In3O6Sc [R3, No. 146], with the lattice vectors of YIn3O6 / DD-RSH-CAM / calculated smallest direct gap 4.424 eV
BaCaMoO6Sr [F-43m, No. 216] / HSE / calculated smallest direct gap 3.574 eV
BaMg2Sb2 [P-3m1, No. 164] / GGA-PBEsol / calculated smallest direct gap 1.509 eV
Mg3O5Zn2 [I4/mmm, No. 139], [001], [100] shear strain component = +1.8% / MS2 / calculated smallest direct gap 3.346 eV
CsPbGaCl6 [P312] / HSE / calculated smallest direct gap 4.782 eV
CaSnO3 [R-3], +2% biaxial strain in the (0001) plane / GGA-PBEsol / calculated smallest direct gap 2.955 eV
vacancy-ordered double perovskite Cs2SnBr6 [Fm-3m] / evGW0@r2SCAN / calculated smallest direct gap 3.982 eV
Bi2O6SrZr [R3, No. 146], at 2 GPa / AM05 / calculated smallest direct gap 3.204 eV
Al3As2GaSb2 [P-4m2, No. 115] / RS-DDH / calculated smallest direct gap 1.436 eV
AsFeSb [Pmn21, No. 31] / HSE / calculated smallest direct gap 1.512 eV
Al4GaN5 [Immm, No. 71], at 6 GPa / evGW0@r2SCAN / calculated smallest direct gap 5.506 eV
ScSiTe3 [P-31m, No. 162] / rev-vdW-DF2 / calculated smallest direct gap 0.849 eV
iron diarsenide (FeAs2) [Pnnm, No. 58] / HSE / calculated smallest direct gap 1.627 eV
GeSi [P3m1, No. 156], (0001) biaxial strain, ε = +4.5% / r²SCAN (remark: doubtful: the gap is so narrow that the bands may be crossed or inverted) / calculated smallest direct gap 0.065 eV
Ba4Li3AgAs4 [Imm2] / HSE / calculated smallest direct gap 1.452 eV
tetragonal lead titanate, uniaxially strained by +2% along [100] / HSE / calculated smallest direct gap 3.903 eV